Calculated properties

Within DFT-r2SCAN, a (011)-oriented orthorhombic CuGe₂As₃ surface in Imm2, No. 44 (a half layer of Cu termination above As) is found to have an electron work function of 4.8 eV.